{"compound": "Ba6Hf3ZrO14", "space_group": "Amm2", "method": "HSE06 hybrid DFT", "remark": "doubtful: it includes the strain energy of another functional's geometry", "enthalpy of mixing ΔH_mix from the I4/mmm end members Ba3Hf2O7 and Ba3Zr2O7 [meV per atom]": 0.139}
{"compound": "Ba3HfZrO7", "space_group": "No. 63", "method": "HSE06 hybrid DFT", "remark": "doubtful: it includes the strain energy of another functional's geometry", "enthalpy of mixing ΔH_mix from the I4/mmm end members Ba3Hf2O7 and Ba3Zr2O7 [meV per atom]": -0.117}